Computed values

Compound & Space group & Method & Harmonic average of the effective mass of holes over crystal directions [m₀] & Shear modulus (VRH average) [GPa] & Polycrystalline Young's modulus (Hill) [GPa] & Elastic modulus C$_{11}$ [GPa] & Elastic modulus C$_{12}$ [GPa] \\
\hline
PbBeNa$_{2}$P$_{2}$ & No. 156 & r2SCAN & 0.283 & 18.59 & 48.07 & 115.5 & 25.61 \\